DFT results

HSE06 predicts that Nd3InS6 (Pnnm, #58) (remark: 4f levels left out) has a calculated energy band gap of 1.73 eV.
HSE06 predicts that Rb2LiNp3O12 (R-3m) has a calculated energy band gap of 2.80 eV.